Calculated properties

Formula & Space group & System & Theory & K$_0$ [GPa] & experiment \\
\hline
rocksalt sodium chloride & Fm-3m, no. 225 & - & LDA & 32 & bulk modulus = 25.2 GPa (single crystal, adiabatic, ultrasonic) \\
Cd$_2$MgS$_3$ & P3m1, no. 156 & - & PBEsol & 60 & - \\
ZnTe & F-43m & at 2 GPa & PET-OMAD-S (machine-learned potential) & 58 & ZnTe (zincblende, F-43m) at ambient pressure: bulk modulus = 51 GPa \\
defect chalcopyrite HgIn$_2$Te$_4$ & - & - & PBEsol & 26 & HgIn2Te4 (defect stannite, I-42m): bulk modulus = 29.9 GPa (single crystal, 77 K, ultrasonic) \\
rocksalt barium selenide & - & - & PBEsol & 40 & bulk modulus = 39.6 GPa (298 K, isothermal) \\
K8TeSe3 & Pm-3m & - & PBEsol+D3(BJ) & 22 & - \\
ZnCdC$_2$O$_6$ & R-3, no. 148 & - & PBEsol & 117 & - \\
NaGe$_3$ & Pm-3m, no. 221 & - & PET-OMAD-S (machine-learned potential) & 52 & - \\
CuAu-ordered Ga2PAs & P-4m2 & - & PBEsol & 77 & - \\
CuAu-I GaAlAs$_2$ & - & - & PET-OMat-S (machine-learned potential) & 63 & - \\
LiTlGe & F-43m, no. 216 & - & PET-OMAD-S (machine-learned potential) & 42 & - \\
Al$_4$As$_3$Sb & P3m1, no. 156 & - & PET-OMAD-S (machine-learned potential) & 62 & - \\
β-cesium chloride & - & - & LDA & 20 & CsCl (CsCl structure, Pm-3m): bulk modulus = 18.27 GPa (298 K, from single-crystal elastic constants) \\
HfNbN & P3m1, no. 156 & - & MACE-MPA-0 (machine-learned potential) & 207 & - \\
Al2CGe & P63/mmc & - & r2SCAN & 130 & - \\
In$_4$P$_3$As & P-4m2, no. 115 & - & PBEsol & 64 & - \\